Computed values

Calculations on gaseous MoS2 (name: molybdenum disulfide) with binary-encounter-Bethe (BEB) theory on G0W0 levels//ωB97X-D3(BJ) (remark: not checked against measurements) yield a σ_ion (total, electron impact, 70 eV) of 14.1 Å², a σ_ion (total, electron impact, 100 eV) of 13.2 Å², a σ_ion (total, electron impact, 200 eV) of 9.89 Å², a σ_ion (total, electron impact, 500 eV) of 5.58 Å² and a σ_ion (total, electron impact, 1000 eV) of 3.33 Å².

With binary-encounter-Bethe (BEB) theory on G0W0 levels//ωB97X-D3(BJ), we obtain for gaseous FeCpH(CO)2 (name: dicarbonyl(cyclopentadienyl)hydridoiron) (remark: not checked against measurements) a σ_ion (total, electron impact, 70 eV) of 21.4 Å², a σ_ion (total, electron impact, 100 eV) of 21.6 Å², a σ_ion (total, electron impact, 200 eV) of 18.2 Å², a σ_ion (total, electron impact, 500 eV) of 11.3 Å² and a σ_ion (total, electron impact, 1000 eV) of 7.04 Å².

With binary-encounter-Bethe (BEB) theory on G0W0 levels//ωB97X-D3(BJ), we obtain for gaseous ZnEt(OiPr) (name: ethyl(isopropoxo)zinc) (remark: not checked against measurements) a σ_ion (total, electron impact, 70 eV) of 19.2 Å², a σ_ion (total, electron impact, 100 eV) of 19.1 Å², a σ_ion (total, electron impact, 200 eV) of 15.9 Å², a σ_ion (total, electron impact, 500 eV) of 9.81 Å² and a σ_ion (total, electron impact, 1000 eV) of 6.12 Å².

Calculations on gaseous PdCl2(cod) (name: dichloro(1,5-cyclooctadiene)palladium) with binary-encounter-Bethe (BEB) theory on G0W0 levels//ωB97X-D3(BJ) (remark: not checked against measurements) yield a σ_ion (total, electron impact, 70 eV) of 34.1 Å², a σ_ion (total, electron impact, 100 eV) of 33.1 Å², a σ_ion (total, electron impact, 200 eV) of 26.2 Å², a σ_ion (total, electron impact, 500 eV) of 15.3 Å² and a σ_ion (total, electron impact, 1000 eV) of 9.29 Å².

With binary-encounter-Bethe (BEB) theory on G0W0 levels//ωB97X-D3(BJ), we obtain for gaseous Mo(NtBu)2H2 (name: bis(tert-butylimido)dihydridomolybdenum) (remark: not checked against measurements) a σ_ion (total, electron impact, 70 eV) of 33.9 Å², a σ_ion (total, electron impact, 100 eV) of 32.8 Å², a σ_ion (total, electron impact, 200 eV) of 25.9 Å², a σ_ion (total, electron impact, 500 eV) of 15.1 Å² and a σ_ion (total, electron impact, 1000 eV) of 9.16 Å².

Calculations on gaseous Zr(GeH3)(NMe2)3 (name: tris(dimethylamido)(germyl)zirconium) with binary-encounter-Bethe (BEB) theory on G0W0 levels//ωB97X-D3(BJ) (remark: not checked against measurements) yield a σ_ion (total, electron impact, 70 eV) of 36.7 Å², a σ_ion (total, electron impact, 100 eV) of 35.2 Å², a σ_ion (total, electron impact, 200 eV) of 27.3 Å², a σ_ion (total, electron impact, 500 eV) of 15.8 Å² and a σ_ion (total, electron impact, 1000 eV) of 9.52 Å².

Calculations on gaseous MoOClI (name: chloroiodooxomolybdenum) with binary-encounter-Bethe (BEB) theory on G0W0 levels//ωB97X-D3(BJ) (remark: not checked against measurements) yield a σ_ion (total, electron impact, 70 eV) of 14.8 Å², a σ_ion (total, electron impact, 100 eV) of 14.1 Å², a σ_ion (total, electron impact, 200 eV) of 11.0 Å², a σ_ion (total, electron impact, 500 eV) of 6.38 Å² and a σ_ion (total, electron impact, 1000 eV) of 3.85 Å².

Calculations on gaseous PMe2(NHMe) (name: dimethyl(methylamino)phosphine) with binary-encounter-Bethe (BEB) theory on G0W0 levels//ωB97X-D3(BJ) (remark: not checked against measurements) yield a σ_ion (total, electron impact, 70 eV) of 16.2 Å², a σ_ion (total, electron impact, 100 eV) of 15.5 Å², a σ_ion (total, electron impact, 200 eV) of 12.0 Å², a σ_ion (total, electron impact, 500 eV) of 6.92 Å² and a σ_ion (total, electron impact, 1000 eV) of 4.16 Å².